| formula | symmetry | case | theory | remark | result |
|---|---|---|---|---|---|
| 4H-zinc sulphide | - | +1.5% biaxial strain in the (0001) plane | DFT (LDA) | doubtful | energy relative to the unstrained cell 4.069 meV/atom |
| Al3P2As | P3m1 | -0.75% uniaxial strain along [0001] | DFT (PBE) | - | energy relative to the unstrained cell 0.546 meV/atom; uniaxial stress, positive in tension -1.035 GPa |
| tetragonal Ni<sub>4</sub>Fe<sub>3</sub>Mn | I4/mmm, #139 | +1.5% uniaxial strain along [001] | MACE-MPA-0 (machine-learned potential) | - | energy relative to the unstrained cell 1.874 meV/atom; uniaxial stress, positive in tension 3.501 GPa |
| trigonal lithium indium telluride | P3m1, #156 | +2.25% biaxial strain in the (0001) plane, other dimensions held | PET-MAD-S 1.6 (machine-learned potential) | - | energy relative to the unstrained cell 6.613 meV/atom; mean in-plane stress, positive in tension 1.373 GPa |
| rhombohedral SnSi<sub>4</sub>C<sub>5</sub> | R3m, #160 | -2.4% uniaxial strain along [1-100] | PET-OMat-S (machine-learned potential) | - | energy relative to the unstrained cell 7.910 meV/atom; uniaxial stress, positive in tension -8.942 GPa |
| CdHg2Te3 | Imm2 | +2.4% biaxial strain in the (001) plane, other dimensions held | Stillinger-Weber (force field) | - | energy relative to the unstrained cell 10.87 meV/atom; mean in-plane stress, positive in tension 2.055 GPa |
| trigonal MoTiCN | P3m1, #156 | +1% uniaxial strain along [0001] | SevenNet-l3i5 (machine-learned potential) | - | energy relative to the unstrained cell 1.548 meV/atom; uniaxial stress, positive in tension 4.738 GPa |
| monoclinic Ge<sub>4</sub>SSe<sub>2</sub>Te | Pm, #6 | -1.5% uniaxial strain along [100] | r2SCAN+rVV10 | - | energy relative to the unstrained cell 0.409 meV/atom; uniaxial stress, positive in tension -0.321 GPa |
| hexagonal rubidium graphite | P6/mmm, #191 | -2% uniaxial strain along [0001] | SevenNet-l3i5 (machine-learned potential) | - | energy relative to the unstrained cell 0.577 meV/atom; uniaxial stress, positive in tension -0.656 GPa |
| ZrFe6Ge6 | P6/mmm | +4.5% shear strain between [1-100] and [11-20] | SevenNet-0 (machine-learned potential) | - | energy relative to the unstrained cell 2.992 meV/atom; shear stress 1.605 GPa |
| monoclinic Ge<sub>2</sub>BiSbS<sub>5</sub> | Cm, #8 | -1.5% uniaxial strain along [001], other dimensions held | DFT (r2SCAN) | - | energy relative to the unstrained cell 1.376 meV/atom; uniaxial stress, positive in tension -1.103 GPa |
| monoclinic palladium diphosphide | C2/c, #15 | +1.5% biaxial strain in the (001) plane, other dimensions held | PET-OMat-S (machine-learned potential) | - | energy relative to the unstrained cell 6.602 meV/atom; mean in-plane stress, positive in tension 3.949 GPa |
| monoclinic SnGe<sub>2</sub>SiO<sub>8</sub> | Pm, #6 | -4.5% uniaxial strain along [010], other dimensions held | MACE-MPA-0 (machine-learned potential) | - | energy relative to the unstrained cell 30.67 meV/atom; uniaxial stress, positive in tension -23.05 GPa |
| trigonal Ru<sub>2</sub>Nb<sub>3</sub>Ta<sub>3</sub>C<sub>4</sub> | P-3m1, #164 | -1% uniaxial strain along [1-100] | MACE-MPA-0 (machine-learned potential) | - | energy relative to the unstrained cell 1.284 meV/atom; uniaxial stress, positive in tension -3.106 GPa |
| Ru3IrO8 | Cmmm | +2% biaxial strain in the (010) plane, other dimensions held | MACE-MPA-0 (machine-learned potential) | - | energy relative to the unstrained cell 16.18 meV/atom; mean in-plane stress, positive in tension 11.42 GPa |
| monoclinic PdPt<sub>3</sub>Ge<sub>2</sub>Si<sub>2</sub> | Pm, #6 | +0.75% biaxial strain in the (010) plane | PET-MAD-S 1.6 (machine-learned potential) | - | energy relative to the unstrained cell 0.813 meV/atom; mean in-plane stress, positive in tension 1.176 GPa |
| corundum-type indium(III) oxide | R-3c, #167 | -0.8% biaxial strain in the (0001) plane | DFT (PBEsol) | - | energy relative to the unstrained cell 1.723 meV/atom; mean in-plane stress, positive in tension -2.493 GPa |
| rhombohedral SnCd<sub>2</sub>GeO<sub>6</sub> | R3, #146 | +0.8% biaxial strain in the (0001) plane | DFT (PBE) | - | energy relative to the unstrained cell 1.400 meV/atom; mean in-plane stress, positive in tension 2.399 GPa |
| La<sub>2</sub>GeBr<sub>2</sub> | - | ultrathin sheet, +1.6% biaxial strain in its plane | TPSS | - | energy relative to the unstrained cell 0.389 meV/atom; mean in-plane stress, positive in tension 1.131 N/m |
| triclinic Bi<sub>3</sub>AsO<sub>7</sub> | P-1, #2 | +1% biaxial strain in the (001) plane | SevenNet-l3i5 (machine-learned potential) | - | energy relative to the unstrained cell 1.217 meV/atom; mean in-plane stress, positive in tension 1.307 GPa |
| hexagonal BeZrSi | P6<sub>3</sub>/mmc, #194 | +1.5% biaxial strain in the (10-10) plane, other dimensions held | DFT (r2SCAN) | - | energy relative to the unstrained cell 6.793 meV/atom; mean in-plane stress, positive in tension 4.910 GPa |
| tetragonal Ni<sub>2</sub>Pt<sub>3</sub>Fe<sub>5</sub> | P4/mmm, #123 | -1.5% biaxial strain in the (100) plane | EAM (force field) | - | energy relative to the unstrained cell 3.569 meV/atom; mean in-plane stress, positive in tension -3.095 GPa |
| tetradymite-type Sb<sub>2</sub>SeTe<sub>2</sub> | - | +0.8% biaxial strain in the (0001) plane | vdW-DF-C09 | - | energy relative to the unstrained cell 0.908 meV/atom; mean in-plane stress, positive in tension 0.594 GPa |
| trigonal TiHf<sub>2</sub>CN<sub>2</sub> | P3m1, #156 | +1% biaxial strain in the (11-20) plane | SevenNet-l3i5 (machine-learned potential) | - | energy relative to the unstrained cell 2.896 meV/atom; mean in-plane stress, positive in tension 4.027 GPa |